crystal, space group, system, theory, remark, result
La3Pt4Ge4, "Immm, no. 71", "neutral La vacancy (V_La) (12-fold site), periodic cell with 33 atoms", BEEF-vdW, -, density of states within about 0.4 eV of the Fermi energy 0.683 states/eV per atom
ordered CdS0.25Te0.75, "R3m, no. 160", "neutral Cd vacancy (V_Cd) (site 3 of 4), 32-site supercell, all Δμ = 0 relative to the elemental phases", r2SCAN-L, doubtful: it includes the strain energy of another functional's geometry, defect formation energy 3.0 eV